Computed values

The reaction O-[C3H9Si]* + HfCl4 → O-HfCl3* + [C3H9Si]Cl at a full inhibitor layer of (dimethylamino)trimethylsilane (bound by SiMe3(NMe2) + H* → SiC3H9* + C2H7N; 2.8 per nm²), less one molecule per cell, on amorphous SiO2 with 4.1 OH per nm² (1.45 nm² cell, gas at 10 Pa) was studied in transition-state theory on HSE06-D3(BJ)//r2SCAN+rVV10 (remark: not checked against measurements; one patch of a glass that a learned potential made; the slab has a lower form; with estimated vibrations), where its base-10 logarithm of the per-site net rate in s⁻¹ at 150 °C, assuming no competing reactions equals -8.9, its base-10 logarithm of the per-site net rate in s⁻¹ at 250 °C, assuming no competing reactions equals -7.3 and its base-10 logarithm of the per-site net rate in s⁻¹ at 350 °C, assuming no competing reactions equals -6.2.